Computed values

| Crystal | Symmetry | Functional | E_f [eV atom⁻¹] |
|---|---|---|---|
| Ca2FGa2InO12Si3 | P21/m | r2SCAN | -2.83 |
| CdMgS2 | Pmc21 | HSE06 | -1.18 |
| B2 CuZr | - | r2SCAN | -0.12 |
| kesterite Cu2GeTe4Zn | - | r2SCAN | -0.23 |